Computed values

* AsI4O12Rb (C2, no. 5): MACE-MPA-0 (machine-learned potential) K_0 11 GPa
* Fe-Co-Ga compound FeCoGa (I4mm, no. 107): SevenNet-0 (machine-learned potential) (remark: doubtful: it relaxed to a cell whose proportions differ from the given one's by over 8%) K_0 144 GPa
* Mn4Co3Ni (P4/mmm): PET-OMat-S (machine-learned potential) K_0 162 GPa
* Mn-Ga compound Mn3Ga (Pm-3m, no. 221): SevenNet-0 (machine-learned potential) (remark: doubtful: the cell is unstable against strain in DFT) K_0 100 GPa
* Hg3Zn4Te7 (Cm): DFT-PBEsol K_0 46 GPa
* Sn3CGe2 (P-4m2): MACE-MPA-0 (machine-learned potential) K_0 71 GPa
* silver zinc tin sulfide (Ag2ZnSnS4) (Aem2, no. 39): MACE-MPA-0 (machine-learned potential) K_0 50 GPa
* potassium cyanide (KCN) (Pmmn, no. 59): DFT-PBEsol K_0 17 GPa; vs measured: KCN (cubic, Fm-3m): bulk modulus = 14.3 GPa (single crystal, 298 K, derived from single-crystal elastic constants)
* Au2CuSn4 (R-3m), on the lattice of Au2AgSn4: PET-OMAD-S (machine-learned potential) K_0 57 GPa
* MgZrAg (P4/nmm): EAM (force field) (remark: doubtful: it relaxed to a cell whose proportions differ from the given one's by over 8%) K_0 68 GPa
* Y2FeNiGe4 (Amm2): DFT-PBEsol K_0 113 GPa
* Ir-Cu-Zn compound Ir3Cu2Zn3 (Immm, no. 71): SevenNet-l3i5 (machine-learned potential) K_0 181 GPa
* Cd3Hg3S2Te4 (P3m1, no. 156): DFT-PBEsol K_0 45 GPa
* rocksalt lanthanum monosulfide (Fm-3m, no. 225), on the lattice of ThS: MACE-MPA-0 (machine-learned potential) K_0 114 GPa; vs measured: unstrained LaS (fcc, Fm-3m): bulk modulus = 83 GPa
* HfPtSSe3 (Pm, no. 6): MACE-MPA-0+D3(BJ) (machine-learned potential) K_0 46 GPa
* lanthanum hafnium nitride LaHf5N4 (C2/m, no. 12): PET-OMat-S (machine-learned potential) K_0 168 GPa
* CaLaSe2 (P4/mmm): PET-MAD-S 1.6 (machine-learned potential) K_0 65 GPa
* tin zirconium oxide Sn2ZrO4 (P42/mbc, no. 135): DFT-r2SCAN K_0 62 GPa
* Ba5Ga6 (P-6m2), on the lattice of Ba5Al6: DFT-PBEsol K_0 24 GPa
* Be4FePb (F-43m): BEEF-vdW K_0 118 GPa
* Ti-Ga compound Ti5Ga (Cmmm, no. 65): MACE-MPA-0 (machine-learned potential) K_0 113 GPa
* LaCuSb (P63/mmc): PET-MAD-S 1.6 (machine-learned potential) K_0 64 GPa
* K3MgO12Sb3Zn2 (C2, no. 5): SevenNet-l3i5 (machine-learned potential) K_0 33 GPa
* Cu-Pt compound Cu5Pt3 (P4/mmm, no. 123): EAM (force field) K_0 170 GPa
* zirconium hafnium aluminum carbide Zr3HfAl2C2 (P-3m1, no. 164): SevenNet-l3i5 (machine-learned potential) K_0 124 GPa
* Au-Cu compound Au7Cu (I4/mmm, no. 139): DFT-PBEsol K_0 174 GPa
* palladium hafnium germanide Pd6HfGe4 (P-6m2, no. 187), on the lattice of Ni6HfGe4: DFT-r2SCAN K_0 414 GPa
* Re-Fe compound Re5Fe3 (Cmmm, no. 65): DFT-r2SCAN K_0 357 GPa
* WMo3 (P2/m): EAM (force field) K_0 289 GPa
* calcium silver zinc silicide CaAgZnSi2 (I-4m2, no. 119): DFT-PBEsol K_0 84 GPa
* Sc6O (P-31m): SevenNet-l3i5 (machine-learned potential) K_0 137 GPa
* As3In5PSb (Imm2, no. 44): DFT-PBEsol K_0 54 GPa